Computed values

Q: What does r2SCAN+rVV10 give for Ba6SbSe2I3 (space group C2/m, monoclinic)?
A: The nearest neighbours (Ba–Se) is 3.27 Å, the nearest neighbours (Ba–Sb) is 3.35 Å and the nearest neighbours (Ba–I) is 3.54 Å.

Task: estimate the r2SCAN result for ordered Sr0.5Ca0.5WO4 (space group I-4m2, tetragonal).
Answer: formation energy -2.82 eV/atom

Task: estimate the r2SCAN+rVV10 result for K2CeUS4 (space group P2/m, monoclinic).
Answer: sizes of spin moments (with spin-orbit coupling, Ce) 1.04 μB, sizes of spin moments (with spin-orbit coupling, U) 2.40 μB and net spin moment (with spin-orbit coupling) 3.88 μB per formula unit

Q: What does r2SCAN+rVV10 give for Ge3As2P (space group C2/m, monoclinic)?
A: The shear modulus is 25.8 GPa, the Young's modulus is 61.9 GPa, the Poisson ratio is 0.20, the density is 4.83 g/cm³, the hydrostatic bulk modulus is 23.2 GPa and the universal anisotropy index is 4.0.

Q: What does r2SCAN+U+rVV10 give for Cs2CdVBr6 (space group Fm-3m, cubic)?
A: The largest spin moment within a sphere is 2.60 μB.

Task: estimate the r2SCAN result for Ti6InSn (space group Amm2, orthorhombic).
Answer: electrons per atom (filled shells, Ti 3d) 2.9, band centre from the Fermi level (filled shells, Ti 3d) -1.19 eV, electrons per atom (filled shells, In 5s) 1.2, band centre from the Fermi level (filled shells, In 5s) -6.26 eV, electrons per atom (filled shells, In 5p) 2.8 and band centre from the Fermi level (filled shells, In 5p) -2.36 eV

Q: What does r2SCAN give for KLaP2S6 (space group P21/c)?
A: The electrons per atom (filled shells, S 3p) is 4.6 and the band centre from the valence band top (filled shells, S 3p) is -1.94 eV.

Task: estimate the r2SCAN result for Cu3Ni3Te8 (space group R-3m, rhombohedral).
Answer: mean Bader charge (Cu) 0.19 e, mean Bader charge (Ni) 0.17 e and mean Bader charge (Te) -0.13 e